Computed values

## beta-F3Y, Mg substituting for Y, growth conditions giving the lowest defect formation energy
r2SCAN with HSE06 band edges results
remark: further charges may be stable
formation energy for EF in the middle of the band gap: -0.79 eV